Within MVS, SmNiRuGe2 (space group I-4m2, no. 119) (at 1.5 GPa) is found to have a total magnetic moment per atom of 1.16 μB/atom.

CH7N7O4 (space group Pc) (+3.6% biaxial strain in the (001) plane, other dimensions held) was studied in HSE06+D3(BJ) (remark: doubtful), where its hole effective mass (harmonic mean over directions) equals 5.575 mₑ.

Mo3VS8 (space group Imm2, no. 44) was studied in rev-vdW-DF2, where its average DOS within approximately ±0.4 eV of the Fermi level equals 0.304 states/eV per atom.

CuF2 (cupric fluoride) (space group P42/mnm, no. 136) was studied in mTASK (remark: not the ground state), where its theoretical direct gap E_g,dir equals 0.906 eV.